Computed values

SevenNet-0 (machine-learned potential) gives hexagonal Al1 Pt1 Zr1 (No. 194) an elastic constant C44 of 34.23 GPa, a VRH Poisson's ratio of 0.397, a longitudinal sound velocity vl (polycrystalline) of 4.458 km s⁻¹, a vt (polycrystal) of 1.842 km s⁻¹ and a Debye temperature from elastic constants of 238.8 K.

PBEsol predicts that cubic Co4 Nb1 Rh1 (No. 216) has an elastic constant C44 of 101.0 GPa, a highest spin magnetic moment among all atomic sites of 1.399 Bohr magnetons, a VRH Poisson's ratio of 0.321, a longitudinal sound velocity vl (polycrystalline) of 6.112 km s⁻¹, a vt (polycrystal) of 3.138 km s⁻¹ and a Debye temperature from elastic constants of 457.5 K.

PET-MAD-S 1.6 (machine-learned potential) gives rhombohedral Be1 Mg3 S3 Te1 (No. 160) an elastic constant C44 of 21.23 GPa, a VRH Poisson's ratio of 0.309, a longitudinal sound velocity vl (polycrystalline) of 5.705 km s⁻¹, a vt (polycrystal) of 2.999 km s⁻¹ and a Debye temperature from elastic constants of 352.8 K.

AM05 gives Li2SiN2 (I4/mmm) an elastic constant C44 of -1.71 GPa.

PET-MAD-S 1.6 (machine-learned potential) predicts that tetragonal Au4 Ba1 Pd2 (No. 139) has an elastic constant C44 of 21.18 GPa, a VRH Poisson's ratio of 0.383, a longitudinal sound velocity vl (polycrystalline) of 3.151 km s⁻¹, a vt (polycrystal) of 1.371 km s⁻¹ and a Debye temperature from elastic constants of 170.0 K.

PBEsol predicts that HgIn4As4Se (R3m) has an elastic constant C44 of 20.76 GPa, a VRH Poisson's ratio of 0.311, a longitudinal sound velocity vl (polycrystalline) of 3.757 km s⁻¹, a vt (polycrystal) of 1.968 km s⁻¹ and a Debye temperature from elastic constants of 215.0 K.

PBEsol gives LaCu3Al2 (P6/mmm) an elastic constant C44 of 58.99 GPa, a directionally averaged bare plasma frequency of 4.611 eV, a basal-plane Drude plasma energy ħω_p of 4.115 eV, a c-axis Drude plasma frequency of 5.470 eV, a product of resistivity and electron mean free path, averaged over directions of 13.21 10⁻¹⁶ Ω m² and a ρλ figure of merit for basal-plane transport of 16.20 10⁻¹⁶ Ω m².

MACE-MPA-0 (machine-learned potential) predicts that PtAuAg2 (P4mm) has an elastic constant C44 of 49.06 GPa, a VRH Poisson's ratio of 0.361, a longitudinal sound velocity vl (polycrystalline) of 3.395 km s⁻¹, a vt (polycrystal) of 1.585 km s⁻¹ and a Debye temperature from elastic constants of 205.6 K.

PET-OMat-S+D3(BJ) (machine-learned potential) predicts that trigonal Cd1 Hg1 S6 Zn4 (No. 156) has an elastic constant C44 of 20.58 GPa, a VRH Poisson's ratio of 0.340, a longitudinal sound velocity vl (polycrystalline) of 4.508 km s⁻¹, a vt (polycrystal) of 2.220 km s⁻¹ and a Debye temperature from elastic constants of 267.4 K.

PET-OMAD-S (machine-learned potential) predicts that rhombohedral Cd3 Mg1 S2 Se2 (No. 160) has an elastic constant C44 of 13.26 GPa, a VRH Poisson's ratio of 0.370, a longitudinal sound velocity vl (polycrystalline) of 3.987 km s⁻¹, a vt (polycrystal) of 1.812 km s⁻¹ and a Debye temperature from elastic constants of 205.7 K.

MACE-MPA-0 (machine-learned potential) gives tetragonal Al4 Hf1 Ni5 (No. 123) an elastic constant C44 of 94.28 GPa, a VRH Poisson's ratio of 0.320, a longitudinal sound velocity vl (polycrystalline) of 5.769 km s⁻¹, a vt (polycrystal) of 2.967 km s⁻¹ and a Debye temperature from elastic constants of 423.0 K.

EAM (force field) gives rhombohedral Ag5 W1 (No. 155) an elastic constant C44 of 28.91 GPa, a VRH Poisson's ratio of 0.354, a longitudinal sound velocity vl (polycrystalline) of 3.717 km s⁻¹, a vt (polycrystal) of 1.768 km s⁻¹ and a Debye temperature from elastic constants of 229.0 K.